First-principles data

Calculations on tetragonal CaBe₂N₂ in I4/mcm with fully quasi-harmonic phonons in HSE06 (with r2SCAN's k-mesh correction) yield a HSE06 fully quasi-harmonic mean linear CTE at 300 K of 11.3 ppm/°C. With r2SCAN, we obtain for the (100) surface of Co7Ge in Pmm2 a surface energy per unit area of 1.90 J m-2. Calculations on hexagonal lithium borocarbide (LiBC) in P6₃/mmc with Boltzmann equation in r2SCAN yield a proportion of κ_L due to wave-like phonon tunnelling at 300 K (Boltzmann equation, r2SCAN) of 0.39 %, a r2SCAN Boltzmann-transport lattice thermal conductivity anisotropy (highest/lowest direction) at 300 K of 4.77, a r2SCAN BTE phonon thermal conductivity κ_ph in the direction of poorest heat conduction at 300 K of 27.11 W/m·K, an average frequency-normalised phonon linewidth at 300 K (Boltzmann transport, r2SCAN) of 0.70 % and an average lattice thermal conductivity at 300 K (r2SCAN) of 95.3 W/m·K. With Boltzmann equation in r2SCAN+rVV10, we obtain for rhombohedral BiSb₃Te₆ in R3m a proportion of κ_L due to wave-like phonon tunnelling at 300 K (Boltzmann equation, r2SCAN) of 15.50 %, an average frequency-normalised phonon linewidth at 300 K (Boltzmann transport, r2SCAN) of 3.30 % and a direction-averaged lattice contribution to the thermal conductivity at 300 K from Boltzmann transport theory at the r2SCAN level of 1.25 W/m·K. In experiments on Bi0.5Sb1.5Te3 (alloy, R-3m), the thermal conductivity is 0.9 W/(m K) (298 K, lattice part, p-type, excess Te). Calculations on trigonal Au₃In₂ in P3̄m1 with r2SCAN, from the Fermi surface yield a directionally averaged Drude plasma energy of 6.88 eV. With HSE06, we obtain for tetragonal CuZn₂GaSe₄ in I4̄ a theoretical E_g (direct) of 1.68 eV. With r2SCAN, we obtain for rhombohedral Sr₃CdIrO₆ in R3̄c a volume of 14.2 A^3/atom. Calculations on tetragonal DyCuSn₂ in P4/nmm with r2SCAN yield a ρ of 8.68 g cm⁻³, a decomposition energy (negative if stable) of 28 meV/atom and a N(E_F) of 0.41 per eV per atom. Calculations on orthorhombic In₅As₃S₃ in Pmm2 (temperature: 300) with Boltzmann equation in PET-MAD, on a structure that the potential relaxed and DFT didn't yield a MLIP-BTE ⟨κ_lat⟩ at 300 K of 5.57 W/m·K, a MLIP-BTE lattice thermal conductivity κ_L in the best-conducting direction at 300 K of 9.15 W/m·K, a smallest principal value of the MLIP-based BTE lattice thermal conductivity tensor at 300 K of 2.11 W/m·K, a ratio of κ_L along the most conductive direction to that along the least conductive at 300 K (Boltzmann transport, ML interatomic potential) of 4.35, a directionally averaged lattice thermal conductivity κ_L of the isotopically pure crystal at 300 K from the phonon BTE with an ML potential of 5.59 W/m·K and a mode-averaged relative phonon linewidth ⟨Γ/ω⟩ (MLFF + BTE, 300 K) of 1.82 %. With constrained RPA (on r2SCAN's bands without spin), we obtain for tetragonal SrRuO₄ in I4₁/a (bands: r2scan) an on-site Coulomb repulsion U in the frontier d bands from constrained RPA of 3.3 eV, a Hund's exchange J_H of the frontier d bands from constrained RPA of 0.22 eV, a correlation strength U/W of the frontier d bands from constrained RPA of 4.07 and an interionic electron-transfer cost normalised to the hopping-induced spread of the orbitals of 5.47. With Boltzmann equation in r2SCAN, we obtain for orthorhombic CaGaO(BO₃) in Ccc2 a proportion of κ_L due to wave-like phonon tunnelling at 300 K (Boltzmann equation, r2SCAN) of 13.71 %, a r2SCAN Boltzmann-transport lattice thermal conductivity anisotropy (highest/lowest direction) at 300 K of 1.36, a r2SCAN BTE phonon thermal conductivity κ_ph in the direction of poorest heat conduction at 300 K of 3.00 W/m·K, an average frequency-normalised phonon linewidth at 300 K (Boltzmann transport, r2SCAN) of 2.53 % and an average lattice thermal conductivity at 300 K (r2SCAN) of 3.46 W/m·K. With r2SCAN, we obtain for tetragonal Cr₂Rh₂N in P4/mmm a bulk modulus B_0 of 207 GPa. With HSE06, we obtain for stannite Cu₂ZnSiTe₄ a lattice contribution to the thermal conductivity at 300 K, maximum over all directions (Boltzmann transport, HSE06) of 7.76 W/m·K and a κ_L enhancement of the isotopically pure crystal over natural abundance at 300 K in HSE06 of 2.5 %. Calculations on MgZn2S3 in Cmc21 with Boltzmann equation in r2SCAN yield a proportion of κ_L due to wave-like phonon tunnelling at 300 K (Boltzmann equation, r2SCAN) of 0.90 %, a r2SCAN Boltzmann-transport lattice thermal conductivity anisotropy (highest/lowest direction) at 300 K of 1.16, a lattice thermal conductivity along the least conductive direction at 300 K (r2SCAN) of 14.5 W/m·K, an average frequency-normalised phonon linewidth at 300 K (Boltzmann transport, r2SCAN) of 1.33 % and a direction-averaged lattice contribution to the thermal conductivity at 300 K from Boltzmann transport theory at the r2SCAN level of 15.59 W/m·K. Calculations on monoclinic YScNi in P2₁/m with r2SCAN yield a shear modulus of 19 GPa and a tensile modulus of 52 GPa. Calculations on a (013)-oriented surface of orthorhombic Nb₁₃In₃ in Amm2 with r2SCAN yield a surface energy per unit area of 1.90 J m-2.